Q: What does LDA give for TiRuRh$_2$ [#123]?
A: The mean atomic volume is 13 Å³/atom.

Task: estimate the PET-OMat-S+D3(BJ) (machine-learned potential) result for ScInAl$_2$N$_4$ [#12].
Answer: mean atomic volume 10 Å³/atom